Simulation summary

Formula	Space group	Functional	Remark	Result
cubic Ba$_{3}$O$_{12}$Ta$_{4}$	Im$\bar{3}$m, cubic	DFT (r2SCAN)	-	Fermi-level density of states 0.18 per eV per atom
tetragonal Co$_{2}$MnV	P4/mmm, tetragonal	DFT (r2SCAN)	-	ε′(633 nm) 4.7; ε$_{2}$ at 633 nm 37
orthorhombic B$_{6}$MnSc$_{2}$	Pbam, orthorhombic	DFT (r2SCAN)	-	3d-projected electron count per Sc site in the occupied bands 1.9; normalized first moment of the occupied Sc 3d projected density of states about E$_{F}$ -3.42 eV; 3d-projected electron count per Mn site in the occupied bands 5.7; normalized first moment of the occupied Mn 3d projected density of states about E$_{F}$ -2.83 eV; 2p-projected electron count per B site in the occupied bands 2.6; normalized first moment of the occupied B 2p projected density of states about E$_{F}$ -4.73 eV
monoclinic AlBaLaO$_{4}$	P2$_{1}$/m, monoclinic	DFT (r2SCAN)	-	hole effective mass along the b axis 0.94 m_0; hole effective mass at 8° from the normal to the bc plane 10 m_0; hole effective mass at 8° from the c axis 29 m_0
YNi3Ga4	P4/mmm	DFT (r2SCAN)	-	heat of formation -0.46 eV atom⁻¹
tetragonal FePt$_{2}$Zn	I4/mmm, tetragonal	DFT (r2SCAN)	-	lightness (L*) 79; CIELAB a* (+ red, − green) -1; CIELAB b* (+ yellow, − blue) 2; chroma C* 2
orthorhombic AlAu$_{3}$V$_{12}$	Pmmm, orthorhombic	DFT (r2SCAN)	-	modulus of rigidity 79.4 GPa; Young modulus 202 GPa; Poisson's ratio σ 0.27; density 8.86 g/cm^3; modulus of hydrostatic compression 148 GPa; elastic anisotropy index Aᵁ 0.39
monoclinic Ag$_{2}$SSnTe$_{3}$Zn	Cm, monoclinic	r²SCAN+rVV10	-	reflectivity (450 nm) 30 %; reflectivity (550 nm) 28 %; reflectivity (633 nm) 28 %; reflectivity (650 nm) 28 %
Sc3Au4Ga2	C2/m	DFT (r2SCAN)	-	3d-projected electron count per Sc site in the occupied bands 1.8; normalized first moment of the occupied Sc 3d projected density of states about E$_{F}$ -2.35 eV; 5d-projected electron count per Au site in the occupied bands 9.5; normalized first moment of the occupied Au 5d projected density of states about E$_{F}$ -5.23 eV; 4s-projected electron count per Ga site in the occupied bands 1.3; normalized first moment of the occupied Ga 4s projected density of states about E$_{F}$ -6.96 eV
TiPt5Sb	P4/mmm	DFT (r2SCAN)	-	density of states at the Fermi level with spin-orbit coupling 0.77 per eV per atom
orthorhombic Cu$_{3}$PtTi$_{2}$	Fddd, orthorhombic	DFT (r2SCAN)	-	mean Bader effective charge Q$_{B}$ of Ti 1.40 e; mean Bader effective charge Q$_{B}$ of Pt -1.70 e; mean Bader effective charge Q$_{B}$ of Cu -0.37 e
trigonal Br$_{6}$HfLi$_{2}$	P$\bar{3}$1c, trigonal	r²SCAN+rVV10	-	in-plane (ab) hole effective mass 3.5 m_0; c-axis hole mass m$_{h}$,c 0.59 m_0
monoclinic C$_{16}$H$_{20}$BrN	P2$_{1}$, monoclinic	r²SCAN+rVV10	-	magnitude of C$_{Q}$(Br) 544 MHz; Br NQR frequency ν$_{NQR}$ (highest line) 272 MHz
C8H12I2	C2/c	r²SCAN+rVV10 shifted to the HSE06 gap	-	photon energy hν at the 1 per micron onset of direct absorption 4.20 eV; calculated E$_{onset}$ − E$_{g}$ 0.12 eV; photon energy hν at the 10 per micron onset of direct absorption 4.26 eV; α$_{direct}$ at λ = 589 nm 0.00 per μm; theoretical maximum power conversion efficiency of a 0.5 μm thick solar cell from direct absorption 0.0 %
tetragonal HfIn$_{2}$Sc$_{9}$	P4/mmm, tetragonal	DFT (r2SCAN)	-	magnetisation μ$_{0M}$ 0.15 T; spin polarisation at the Fermi level 19 %
monoclinic CoNiO$_{6}$Te$_{2}$	C2, monoclinic	r²SCAN+U	-	hole effective mass at 9° from the normal to the ab plane 1.4 m_0; hole effective mass along the b axis 3.7 m_0; m$_{h}$* (9° from a) 5.5 m_0
monoclinic CsF$_{6}$Rb$_{2}$Tl$_{3}$	C2/m, monoclinic	r²SCAN with spin–orbit coupling	-	r2SCAN+SOC band gap 3.68 eV
monoclinic Na$_{2}$O$_{7}$P$_{2}$Pd	C2/c, monoclinic	DFT (r2SCAN)	-	c-axis hole mass m$_{h}$,c 2.2 m_0
BaTiSiO5	C2/c	DFT (r2SCAN)	-	m$_{e}$*[001] 0.78 m_0; effective mass of electrons normal to the (100) plane 21 m_0; effective mass of electrons along the crystallographic b axis 21 m_0
ZnBeTe2	Pmn21	r²SCAN+rVV10	-	incompressibility 56 GPa
triclinic Al$_{2}$B$_{28}$La	P1, triclinic	DFT (r2SCAN)	-	m$_{e}$* 0.73 m_0
Zr2Pd3Ag	P4mm	DFT (r2SCAN)	-	interband contribution to ε$_{2}$ at 3 eV 16; interband contribution to ε$_{2}$ at 5 eV 11
orthorhombic CuIrMgZn	Pmmm, orthorhombic	DFT (r2SCAN)	-	reflectivity (450 nm) 50 %; reflectivity (550 nm) 51 %; reflectivity (633 nm) 55 %; reflectivity (650 nm) 56 %
NdIrSi3	I4mm	DFT (r2SCAN)	4f levels left out	calculated E$_{gap}$ with SO coupling 0.00 eV